r2SCAN+rVV10 predicts that an F atom (in F2Si; bonded to Si; one of 2 alike) of reacted SiF2 (inserted into a surface Si-O bond) on amorphous SiO2 bearing 4.1 OH groups per square nanometer (adsorbate coverage of 0.69 per nm²) (remark: one small patch, and a learned potential made the glass; the surface is metastable, as it has a lower form; other products may be lower) has a fluorine–silicon bond length of 1.58 Å and a height along the surface normal, measured from the adsorbate-free slab's topmost heavy atom of 1.5 Å.

r2SCAN predicts that the (Pt_{Si}–F_{i}) defect complex in c-elemental silicon (q = +1, point group Cs, approximately C_3v) (remark: further local modes may be missing) has a F–Si bond length at the defect (64-site supercell, single k-point) of 1.623 Å and a total spin magnetic moment of 0 Bohr magnetons.

RPBE at r2SCAN's lattice gives F_{C} in 4H-carborundum (4H, q = 0, Cs symmetry) a fluorine–silicon bond distance in the defect center of 1.697 Å.